{"compound": "Ba₂ZrNbO₆", "space_group": "P4/mmm", "system": "neutral Nbᵢ center, simulation box of 30 atoms", "method": "PBEsol", "largest shift of a host atom [Å]": 0.491}
{"compound": "GaAl2BN4", "space_group": "Fmm2", "system": "neutral B-on-Ga antisite, 32-atom cell", "method": "HSE06@PBE", "calculated widest gap near the Fermi level [eV]": 3.477, "calculated gap between filled and empty levels [eV]": 3.477}
{"compound": "CoCuSi₂", "space_group": "Pmn2₁", "system": "(0 1 0) face, slab thickness = 10.4 Å", "method": "rSCAN", "remark": "doubtful: it includes the strain energy of another functional's geometry", "surface energy [J/m²]": 1.88}
{"compound": "CoAl (cobalt monoaluminide)", "space_group": "R-3m", "system": "(10-10) face, slab thickness = 6.2 Å", "method": "PET-OMat-S (machine-learned potential)", "surface energy [J/m²]": 1.52}